{"compound": "YScInAl", "space_group": "P4mm", "method": "PBEsol", "electronic density of states near the Fermi level (within about 0.4 eV) [states/eV per atom]": 0.603}
{"compound": "Sr2Pd4Zn5", "space_group": "Fmmm", "system": "In substituting for Zn (site 3 of 3), 1 in 15", "method": "HISS", "electronic density of states near the Fermi level (within about 0.4 eV) [states/eV per atom]": 0.302}
{"compound": "orthorhombic Mn3V6TiZr2", "space_group": "Immm, orthorhombic", "method": "PBEsol", "electronic density of states near the Fermi level (within about 0.4 eV) [states/eV per atom]": 1.055, "modulus of rigidity (Hill average) [GPa]": 46.45, "Young's modulus (Voigt–Reuss–Hill average) [GPa]": 128.3, "enthalpy of mixing ΔH_mix from the Immm end members TiV2Mn and ZrV2Mn [meV per atom]": 3.743, "isotropic Poisson ratio (VRH)": 0.381, "longitudinal wave speed cL in a polycrystal [km s⁻¹]": 5.865}
{"compound": "V2Se3", "space_group": "P21/m", "system": "Sb substituting for Se (3-fold site), 1 in 18", "method": "rMS-RPBEl", "electronic density of states near the Fermi level (within about 0.4 eV) [states/eV per atom]": 0.680}
{"compound": "orthorhombic AuMg2", "space_group": "Pnma, orthorhombic", "method": "r2SCAN+D4", "electronic density of states near the Fermi level (within about 0.4 eV) [states/eV per atom]": 0.315}
{"compound": "CrCo3", "space_group": "Pm-3m", "system": "Nb substituting for Cr, 1 in 8", "method": "PBEsol", "remark": "doubtful", "electronic density of states near the Fermi level (within about 0.4 eV) [states/eV per atom]": 1.247, "total magnetization of the cell [μB]": 2.033, "highest spin magnetic moment among all atomic sites [μB]": 1.035}
{"compound": "ScHf2Co4Si4", "space_group": "C2/m", "method": "HSE06", "electronic density of states near the Fermi level (within about 0.4 eV) [states/eV per atom]": 0.385}
{"compound": "monoclinic Y4GeBi2Te", "space_group": "P2/m, monoclinic", "system": "I incorporated on the Te sublattice (I_Te), 1 in every 4 substituted", "method": "r2SCAN+D3(BJ)-ATM+SOC", "electronic density of states near the Fermi level (within about 0.4 eV) [states/eV per atom]": 0.214}
{"compound": "monoclinic ordered Hf0.5Ti2.5VN2", "space_group": "Pm, monoclinic", "system": "Mo incorporated on the vanadium sublattice (Mo_V) (site 1 of 2), dopant: Mo, 25%", "method": "mBEEF", "electronic density of states near the Fermi level (within about 0.4 eV) [states/eV per atom]": 0.532}
{"compound": "Au5Cu3", "space_group": "P4/mmm", "method": "r2SCAN+SOC", "electronic density of states near the Fermi level (within about 0.4 eV) [states/eV per atom]": 0.293}
{"compound": "rhombohedral SnSc2As", "space_group": "R-3m, rhombohedral", "system": "Hf incorporated on the Sc sublattice (Hf_Sc), 1 in every 14 substituted", "method": "BEEF-vdW", "electronic density of states near the Fermi level (within about 0.4 eV) [states/eV per atom]": 0.403}
{"compound": "cubic GaSc3N", "space_group": "Pm-3m, cubic", "method": "HSE06", "electronic density of states near the Fermi level (within about 0.4 eV) [states/eV per atom]": 0.365}
{"compound": "Y7Pt3", "space_group": "P63mc", "system": "neutral C interstitial, 40-atom cell", "method": "r²SCAN", "electronic density of states near the Fermi level (within about 0.4 eV) [states/eV per atom]": 1.207}
{"compound": "orthorhombic W2MoGe3Si3", "space_group": "Amm2, orthorhombic", "method": "HSE06", "electronic density of states near the Fermi level (within about 0.4 eV) [states/eV per atom]": 0.091}
{"compound": "orthorhombic AlTi2", "space_group": "Pnma, orthorhombic", "method": "r2SCAN+D3(BJ)", "electronic density of states near the Fermi level (within about 0.4 eV) [states/eV per atom]": 0.869}
{"compound": "Sc5SbTe5", "space_group": "P-1", "system": "neutral Te vacancy (site 3 of 3), 33-atom cell", "method": "MS-B86bl", "electronic density of states near the Fermi level (within about 0.4 eV) [states/eV per atom]": 0.472}